bare (100) face of TiN, Hf atom (bonded to 4 N, and to N of the surface) of intact adsorbed Hf(NMe2)4, coverage 0.86 per nm² by r²SCAN ΔSCF on r²SCAN+rVV10 geometries (remark: not checked against measurements; less sure for a transition metal in a compound) -> core-level Hf 4f7/2 binding-energy shift (relative to Hf bonded to 4 N in gaseous Hf(NMe2)4, after adding the adsorbate-free surface's work function) -1.53 eV, initial-state part of the Hf 4f7/2 shift (relative to Hf bonded to 4 N in gaseous Hf(NMe2)4, after adding the adsorbate-free surface's work function) 1.05 eV, final-state (screening) part of the Hf 4f7/2 shift (relative to Hf bonded to 4 N in gaseous Hf(NMe2)4, after adding the adsorbate-free surface's work function) -2.58 eV
gaseous ZrCl2, name: zirconium dichloride by ωB97M-V//ωB97X-D3(BJ) -> multiplicity of the most stable spin state 3
Al at the Ru/TiN coincidence phase boundary, (0001) plane of Ru against the Ti-terminated (111) plane of TiN, substituting for Ru 3.2 Å from the interface plane, one solute atom per 1.01 nm², matched at 16:13 surface cells, rotated by 13.9°, TiN strained by 0.3% and 0.3% by r2SCAN (remark: not checked against measurements; an idealized interface, with no sites tried inside the TiN) -> impurity segregation energy with respect to the substitutional position in bulk Ru (negative = attractive) -0.27 eV
a-HfO2 (6.7 OH/nm²), reaction HfI4 → HfI3* + I*, 1.19 nm² cell, gas at 10 Pa by transition-state theory on ωB97M-V//r²SCAN+rVV10 (remark: r2SCAN+rVV10 missed its lab check on sticking probabilities; one patch of a glass that a learned potential made) -> common logarithm of the forward reaction rate coefficient (per second, from the adsorbed state) at 250 °C 4.9
amorphous In-Zn mixed oxide with a molar In-to-Zn ratio of 1:1, O atom (bonded to 2 In and 1 Zn; to 3 In and 1 Zn without the defect; 3.85 Å from the defect) at an O vacancy holding two H (charge 0; as two H on metals; the missing O was bonded to 2 In and 1 Zn; nearest metals Zn at 1.9 Å, In at 2.0 Å, In at 2.1 Å, In at 3.1 Å and In at 3.4 Å) by r2SCAN (remark: such values missed their lab check; a learned potential made the glass; includes a lasting rearrangement of the glass) -> ¹⁷O NMR quadrupolar coupling parameter C_Q -3.37 MHz, quadrupolar asymmetry 0.87
regular Al-O bond near the interface of Al2O3 on GaN(0001), 1.6 Å into the amorphous Al2O3 from interface 1, the Ga face, (0001), of GaN against Al2O3, total charge 0, reaction: among the atoms of Al-O + HF, a step that breaks O-Al, Al-O and O-Al and forms Ga-O, O-Al, O-Al, O-Al, Al-O and Al-F by HSE06 (remark: one path at one site in one model; a more direct path may be much lower; not checked against measurements) -> transition-state energy relative to the isolated neutral site and gas-phase HF 1.41 eV
LaCoSi3 (#107), r2SCAN structure by r2SCAN -> ρ₀λ product along a (constant mean free path approximation) 17.3 ×10⁻¹⁶ Ω m², ρλ along the c axis at constant λ 19.0 ×10⁻¹⁶ Ω m², resistivity scaling figure of merit ρλ (constant-λ approximation, from orientation-averaged σ) 17.8 ×10⁻¹⁶ Ω m²
sapphire (Al2O3), Si(Al)-O(i), charge +1 by r2SCAN (remark: such values missed their lab check) -> O 1s binding energy shift relative to defect-free bulk in the initial-state approximation (single atom 0.8 Å from the defect centre) 2.04 eV, O 1s binding energy shift relative to defect-free bulk in the initial-state approximation (single atom 1.8 Å from the defect centre) 0.58 eV, initial-state O 1s ΔBE referenced to the defect-free host (1 atom, distance to defect center 1.9 Å, algebraic minimum over 2 nonequivalent sites at that distance) 0.83 eV, initial-state chemical shift of the oxygen 1s binding energy, referenced to the perfect lattice, for the atom with the higher value of 2 distinct kinds lying 1.9 Å from the centre of the defect 2.89 eV, O 1s binding energy shift relative to defect-free bulk in the initial-state approximation (single atom 2.1 Å from the defect centre) 0.99 eV, O 1s binding energy shift relative to defect-free bulk in the initial-state approximation (single atom 2.2 Å from the defect centre) 1.13 eV
atomic Br adsorbed on Ru(0001), with a full layer of H in fcc hollows, coverage 0.99 per nm² by rev-vdW-DF2 (remark: a bond of the surface opens) -> length of the shortest adsorbate-to-surface Br-Ru bond 2.63 Å
amorphous InGaZnO4 of low density (5.24 g/cm³), O atom (bonded to 1 In, 2 Ga and 1 Zn; 3.49 Å from the defect) at an O vacancy holding one H (charge +1; as H on metal; the missing O was bonded to 1 Ga and 2 Zn; nearest metals Ga at 1.6 Å, Zn at 2.0 Å, Zn at 2.1 Å, Zn at 3.4 Å and Ga at 3.6 Å) by LAK on r²SCAN geometries (remark: such values missed their lab check; a learned potential made the glass) -> ¹⁷O NMR quadrupolar coupling parameter C_Q 3.51 MHz
wurtzite AlN, Au(i) center, in the growth that favours it most, with chemical potentials relative to the elements of 0 eV for Au by r²SCAN with HSE06 band edges (remark: a lower state may be missing; not checked against measurements) -> formation energy in the +1 charge state with the Fermi level at the valence band maximum 5.61 eV, formation energy in the 0 charge state with the Fermi level at the valence band maximum 9.84 eV, formation energy in the -1 charge state with the Fermi level at the valence band maximum 14.11 eV, formation energy in the -2 charge state with the Fermi level at the valence band maximum 20.16 eV, formation energy in the -3 charge state with the Fermi level at the valence band maximum 26.25 eV, formation energy with the Fermi level at midgap 8.41 eV
Zr2Ni12P7 (#174), r2SCAN structure by LAK -> ρ₀λ product along a (constant mean free path approximation) 58.9 ×10⁻¹⁶ Ω m², ρλ along the c axis at constant λ 23.3 ×10⁻¹⁶ Ω m², resistivity scaling figure of merit ρλ (constant-λ approximation, from orientation-averaged σ) 39.0 ×10⁻¹⁶ Ω m²
amorphous In-Ga-Zn oxide (In:Ga:Zn = 1:3:2), In atom (neighbours O at 2.05, 2.07, 2.10, 2.13 and 2.32 Å; nearest metal In at 3.20 Å; 4.96 Å from the defect) at an O vacancy holding one H (charge 0; as H on metal; the missing O was bonded to 2 Ga and 1 Zn; nearest metals Ga at 1.7 Å, Ga at 1.8 Å, Zn at 2.0 Å, Ga at 3.5 Å and Zn at 3.6 Å) by HSE06 on r²SCAN geometries (remark: a learned potential made the glass; this form is never the stable one in HSE06) -> s-projected atomic spin population (PAW sphere) 0.003 electrons, p contribution to the atom's net spin in its projector augmented-wave (PAW) sphere 0.003 electrons, d-projected spin population within the atomic PAW sphere 0.001 electrons
H-passivated Si(110) (one H per top-layer Si), recoil ejection of SiH from the surface, kick along the outward normal to the group SiH as a whole, which has 3 Si-Si bonds to the surface and whose Si lies 1.22 Å below the highest atom, 1.25 nm² cell at 0 K, one trajectory after a recoil of 10.53 eV by r²SCAN molecular dynamics -> restoring force on SiH at 6.55 fs 3.20 eV/Å, restoring force on SiH at 13.41 fs 4.27 eV/Å, restoring force on SiH at 21.27 fs 3.95 eV/Å, restoring force on SiH at 29.22 fs 3.39 eV/Å, restoring force on SiH at 42.22 fs 2.74 eV/Å, restoring force on SiH at 55.64 fs 1.58 eV/Å
ligand substitution reaction [Fe(H2O)6]³⁺ + CH4N2S → [Fe(CH4N2S)(H2O)5]³⁺ + H2O in water, ligand, in any protonation state: thiourea by LC-ωPBE-D3(BJ)/SMD//B3LYP-D4 with no outer waters (remark: the same calculation in ωB97M-V/SMD missed its lab check; the method's mean absolute error on like measurements is 8.8 log units) -> log K for binding at 25 °C 4.7
ZnO (P63mc) with Lu on 6.25% of the Zn sites (2.6×10²¹ cm⁻³), periodic array of neutral dopants, at the undoped r2SCAN lattice by r2SCAN (remark: the same calculation in HSE06 missed its lab check) -> [m_opt(SOC) − m_opt(no SOC)]/m_opt(no SOC) for the rigid-band pristine host with the same number of electrons 0.0 %